{"formula": "lithium calcium cobalt hydride LiCaCoH₆", "case": "(110)-oriented slab, t ≈ 9 Å, outermost H atoms replaced with Cl", "xc": "DFT-HSE06", "remark": "doubtful", "largest spin moment on one atom [μB]": 0.765}
{"formula": "tetragonal strontium rhodium nickel antimonide Sr₂RhNi₃Sb₄", "sg": "P-4m2, tetragonal", "case": "neutral Va_Ni (4-fold site), 30-atom supercell, elemental reference states", "xc": "PET-OMat-S (machine-learned potential)", "formation energy [eV]": 0.32}
{"formula": "monoclinic LiFeSi₂O₆ (001)", "sg": "C2/c, monoclinic", "case": "film 9.9 angstroms in thickness", "xc": "DFT-PBEsol", "remark": "not the ground state", "surface energy [J/m²]": 1.17}
{"formula": "In2SeS", "sg": "Imm2", "case": "sheet, 2 layers", "xc": "rVV10", "theoretical smallest direct gap [eV]": 0.980}